compound, system, method, remark, "estimated outward translational kinetic energy of emitted HfCl2O far from the surface, given a recoil of 18.42 eV [eV]", "estimated outward translational kinetic energy of emitted HfCl2O far from the surface, given a recoil of 21.85 eV [eV]", "estimated outward translational kinetic energy of emitted HfCl2O far from the surface, given a recoil of 27.9 eV [eV]"
"HfO2(-111) in its monoclinic phase, terminated by 2.3 terminal and 2.3 bridging OH per square nanometre, with OH then replaced by Cl at a density of 3.1 per square nanometre", "recoil ejection of HfCl2 from the surface, whole-group outward normal kick of HfCl2 (shared ligands counted), surface bonds 5 Hf-O + 3 Cl-Hf, Hf depth 1.83 Å below the highest atom, 1.31 nm² cell at 0 K", r2SCAN molecular dynamics, not checked against measurements, 0.45, 3.05, 7.34